Simulation summary

Compound	Symmetry	System	Functional	Remark	Formation energy [eV]
Mo3GeSi5	Fmm2, No. 42	neutral Si vacancy (V_Si) (next to 3 Ge, 5 Mo and 2 Si), pure-element reservoirs, 27-atom supercell	DFT (LDA)	doubtful: it includes the strain energy of another functional's geometry	2.9
TaMoN2	P3, No. 143	neutral Ta vacancy (V_Ta) (3-fold site), pure-element reservoirs, 36-atom supercell	PET-OMAD-S (machine-learned potential)	-	3.2